Task: estimate the MGGAC result for Br replacing Se (site 2 of 4) in Ta7Se12 [C2/m] (1 in every 24 substituted).
Answer: electronic density of states near the Fermi level (within about 0.4 eV) 0.447 states/eV per atom

Q: What does PET-OMat-S (machine-learned potential) give for CoIn (10-10) [P6/mmm] (slab thickness = 10.4 Å)?
A: The specific surface energy is 1.19 J/m².